{"formula": "amorphous SiO2 with 4.1 OH per nm²", "case": "band of the O-H stretch of hydrogen-bonded OH bonded to Si (the lower in wavenumber of 2 such; one mode per cell) at the reacting site before the step O-SiHCl2* + H2O → O-SiHCl(OH)* + HCl (earlier: SiHCl3 binds at O-H and loses Cl as HCl), 1.5 nm² cell", "xc": "r²SCAN+rVV10", "remark": "such values missed their lab check in r2SCAN+rVV10; one small patch, and a learned potential made the glass", "ν̃_harm [cm⁻¹]": 3419, "ω_harm (D in place of H) [cm⁻¹]": 2493}
{"formula": "(0001)-oriented β-Si3N4 with 6.0 NH2 and 6.0 NH surface species per nm²", "case": "band of the rock of NH2 bonded to Si (mixed with the rock of CH3 bonded to Si; one mode per cell) at the reacting site after the step N-H* + SiMe3Cl → N-SiMe3* + HCl, A_cell = 1.5 nm²", "xc": "rev-vdW-DF2", "remark": "such values missed their lab check in r2SCAN+rVV10; the product may have lower forms", "ν̃_harm [cm⁻¹]": 830}
{"formula": "silicon-I", "case": "complex of Au at a substitutional site and C at a substitutional site, charge +1, Cs but nearly C3v symmetry, local vibrational mode: the 2nd highest of 2", "xc": "RPBE at r²SCAN's lattice", "harmonic vibrational frequency (64-site supercell, single k-point) [cm⁻¹]": 604}
{"formula": "hydroxylated monoclinic HfO2(-111), with 2.3 terminal OH and 2.3 bridging OH per nm²", "case": "band of the bend of OH bonded to two Hf (the higher in wavenumber of 2 such; one mode per cell) at the reacting site before the step O-H* + ZnEt2 → O-ZnEt* + C2H6, 1.3 nm² cell", "xc": "rev-vdW-DF2", "remark": "such values missed their lab check in r2SCAN+rVV10", "ν̃_harm [cm⁻¹]": 1080}